First-principles data

tetragonal PdNi3Si2 (P4mm); MS2; computed band gap 0.00 eV
tetragonal Rb2YH5 (I4mm); HSE06 hybrid DFT; computed band gap 4.05 eV
monoclinic GaAlInB2N5 (Cm), -0.8% (001) biaxial strain; GW (G0W0 from r2SCAN); computed band gap 3.25 eV
monoclinic InSbSe2Te (Cm); DFT-LDA; computed band gap 0.00 eV
2H-AuAlO2 (P6_3/mmc); LDA+U; computed band gap 0.82 eV
TaW2 (Fd-3m), on the lattice of TaV2; TPSS; computed band gap 0.00 eV
orthorhombic InGa5NPAs4 (Pmm2); r2SCAN+D3(BJ); computed band gap 0.23 eV
monoclinic Cd4MgZnSe5Te (Cm), (001)-plane biaxial strain: -3%, cell clamped out of plane; r2SCAN0+SOC; computed band gap 2.59 eV
monoclinic MgCd3SeSTe2 (Pm); HSE06 hybrid DFT; computed band gap 1.62 eV
orthorhombic Y2ScInN4 (Cmmm), +1.2% (001) biaxial strain; HSE06 hybrid DFT; computed band gap 1.84 eV
monoclinic ScGaSb2S6 (Pm); HSE06 hybrid DFT; computed band gap 1.50 eV
karrooite (MgTi2O5) (Cmcm); HISS; computed band gap 5.28 eV [experimental value: band gap = 3.6 eV (298 K)]